Ce in place of Hf at the 180° domain wall on (010) in polar orthorhombic (Pca21) HfO2, with the tetragonal pattern kept and the polar layers in register, charge 0, defect at (0, 0, 0) of the non-polar parent's cell, one defect per 53 Å² of wall
functional: HSE06 on r2SCAN+rVV10 geometries
remark: not checked against measurements
defect–domain-wall binding energy (positive = attractive): 0.227 eV
abs(ΔE) between the two domains: 0.001 eV

Y_Hf–V_O complex at the 180° (010) domain wall in orthorhombic Pca2_1 Hf0.5Zr0.5O2, with the tetragonal pattern reversed and the polar layers in register, which is locally Pbca, cations ordered in planes that alternate along c, charge +1, defect at (0, 0, 0) and (0.25, -0.25, 0.25) of the non-polar parent's cell, 3-fold O site, one defect per 53 Å² of wall
functional: LDA on r2SCAN+rVV10 geometries
remark: not checked against measurements; uncorrected for its images' field, which can attract the wall
defect–domain-wall binding energy (positive = attractive): 0.031 eV
abs(ΔE) between the two domains: 0.000 eV

F-doped 180° (100) domain wall (F on the O site) in the polar orthorhombic Pca2_1 phase of HfO2, with the tetragonal pattern reversed and the polar layers in register, charge +1, defect at (0.25, 0.75, 0.25) of the non-polar parent's cell, 3-fold O site, one defect per 51 Å² of wall
functional: PBEsol on r2SCAN+rVV10 geometries
remark: not checked against measurements; the wall slides freely from some places; uncorrected for its images' field, which can attract the wall
defect–domain-wall binding energy (positive = attractive): 0.280 eV

Li on the Al site at the 180° domain boundary on the (10-10) plane in wurtzite AlN, zigzag inversion domain wall IDB*, defect charge -2, one defect in every 93 Å² of wall plane
functional: PBEsol on r2SCAN+rVV10 geometries
remark: not checked against measurements; uncorrected for its images' field, which can attract the wall
defect–domain-wall binding energy (positive = attractive): 0.248 eV
abs(ΔE) between the two domains: 0.000 eV

Sc_Ga + O_N complex at the (10-10)-plane 180° domain wall in wurtzite GaN, zigzag 180° wall of IDB* type, supercell charge +1, defect coordinates (0.333, 0.667, 0), (0.333, 0.667, -0.5) in the cell of the non-polar parent, A = 99 Å² per defect
functional: LDA on r2SCAN+rVV10 geometries
remark: not checked against measurements; uncorrected for its images' field, which can attract the wall
defect–domain-wall binding energy (positive = attractive): -0.017 eV
abs(ΔE) between the two domains: 0.308 eV

Be on the Al site at the 180° domain boundary on the (21-30) plane in wurtzite AlN, IDB* structure, kink-kink separation 2.5 cells, kink-mediated wall motion using the existing kinks, defect charge state q = -1, areal density 1/(82 Å²) on the wall
functional: LDA on r2SCAN+rVV10 geometries
remark: not checked against measurements; uncorrected for its images' field, which can attract the wall
defect–domain-wall binding energy (positive = attractive): 0.144 eV
abs(ΔE) between the two domains: 0.000 eV

F-doped 180° (010) domain wall (F on the O site) in the polar orthorhombic Pca2_1 phase of Hf0.5Zr0.5O2, with the tetragonal pattern reversed and the polar layers in register, which is locally Pbca, cations ordered in planes that alternate along c, charge +1, defect at (0.25, 0.25, 0.25) of the non-polar parent's cell, 4-fold O site, one defect per 53 Å² of wall
functional: r2SCAN on r2SCAN+rVV10 geometries
remark: not checked against measurements; uncorrected for its images' field, which can attract the wall
defect–domain-wall binding energy (positive = attractive): 0.002 eV
abs(ΔE) between the two domains: 0.014 eV

Al_Hf–V_O complex at the 180° (100) domain wall in orthorhombic Pca2_1 Hf0.5Zr0.5O2, unchanged tetragonal pattern, no offset of the polar layers, alternating (001) cation layers, defect complex of charge +1 at (0, 0, 0) and (0.25, -0.25, -0.25) in the nonpolar parent's unit cell, 3-coordinated O site, one complex per 51 Å² of domain wall
functional: r2SCAN+rVV10
remark: not checked against measurements; the wall slides freely from some places; the fixed cell favours places midway through a step; the wall is held partway through a step, so it depends on the defects' spacing; uncorrected for its images' field, which can attract the wall
defect–domain-wall binding energy (positive = attractive): 0.470 eV

N-doped 180° (010) domain wall (N on the O site) in the polar orthorhombic Pca2_1 phase of ZrO2, Pbca-like wall, tetragonal distortion reversed, polar layers in registry, charge state -1, defect at (0.25, 0.75, 0.25) in the nonpolar parent cell, 3-fold coordinated O site, one defect per 54 Å² of wall area
functional: LDA on r2SCAN+rVV10 geometries
remark: not checked against measurements; uncorrected for its images' field, which can attract the wall
defect–domain-wall binding energy (positive = attractive): 0.043 eV
abs(ΔE) between the two domains: 0.001 eV

Lu on the Ga site at the 180° domain boundary on the (10-10) plane in wurtzite GaN, zigzag inversion domain wall IDB*, defect charge 0, one defect in every 99 Å² of wall plane
functional: r2SCAN on r2SCAN+rVV10 geometries
remark: not checked against measurements
defect–domain-wall binding energy (positive = attractive): 0.086 eV
abs(ΔE) between the two domains: 0.000 eV

O vacancy at the 180° domain boundary on the (010) plane in polar Pca2₁ Hf0.5Zr0.5O2, with the tetragonal pattern reversed and the polar layers in register, which is locally Pbca, cations ordered in planes that alternate along c, charge 0, defect at (0.25, 0.25, 0.25) of the non-polar parent's cell, 4-fold O site, one defect per 53 Å² of wall
functional: r2SCAN on r2SCAN+rVV10 geometries
remark: not checked against measurements
defect–domain-wall binding energy (positive = attractive): 0.003 eV
abs(ΔE) between the two domains: 0.025 eV

a vacancy of Ba paired with a vacancy of O at the 180° domain wall on (100) in tetragonal BaTiO3, with a and b clamped to SrTiO3, charge 0, defect at (0, 0, 0) and (-0.5, -0.5, 0) of the non-polar parent's cell, one defect per 65 Å² of wall
functional: r2SCAN+rVV10
remark: not checked against measurements; the defect partly reverses its neighbours
defect–domain-wall binding energy (positive = attractive): 0.051 eV
abs(ΔE) between the two domains: 0.000 eV

Ti in place of Hf at the 180° domain wall on (010) in polar orthorhombic (Pca21) HfO2, with the tetragonal pattern kept and the polar layers in register, charge 0, defect at (0, 0, 0) of the non-polar parent's cell, one defect per 53 Å² of wall
functional: LDA on r2SCAN+rVV10 geometries
remark: not checked against measurements
defect–domain-wall binding energy (positive = attractive): 0.185 eV
abs(ΔE) between the two domains: 0.001 eV

Er in place of Hf at the 180° domain wall on (010) in polar orthorhombic (Pca21) Hf0.5Zr0.5O2, with the tetragonal pattern reversed and the polar layers in register, which is locally Pbca, cations ordered in planes that alternate along c, charge -1, defect at (0, 0, 0) of the non-polar parent's cell, one defect per 53 Å² of wall
functional: r2SCAN+rVV10
remark: not checked against measurements; uncorrected for its images' field, which can attract the wall
defect–domain-wall binding energy (positive = attractive): 0.042 eV
abs(ΔE) between the two domains: 0.000 eV

nitrogen substituted for oxygen at the head-to-tail 90° domain wall on the (011) plane of HfO2 (space group Pca2_1), a twin that exchanges b and c, by the operation (a,c,b), charge -1, defect at (0.25, 0.75, 0.75) of the non-polar parent's cell, 3-fold O site, one defect per 74 Å² of wall
functional: LDA on r2SCAN+rVV10 geometries
remark: not checked against measurements; the periodic cell distorts the wall's potential step; the wall slides freely from some places; uncorrected for its images' field, which can attract the wall
defect–domain-wall binding energy (positive = attractive): 0.141 eV

Y_Hf–V_O complex at the 180° (100) domain wall in orthorhombic Pca2_1 HfO2, with the tetragonal pattern reversed and the polar layers in register, charge +1, defect at (0, 0, 0) and (0.25, -0.25, 0.25) of the non-polar parent's cell, 3-fold O site, one defect per 51 Å² of wall
functional: HSE06 on r2SCAN+rVV10 geometries
remark: not checked against measurements; the defect changes its form as the wall passes; a layer can be half reversed, so the wall's places are only nominal; the wall slides freely from some places; the wall is held partway through a step, so it depends on the defects' spacing; uncorrected for its images' field, which can attract the wall
defect–domain-wall binding energy (positive = attractive): 1.472 eV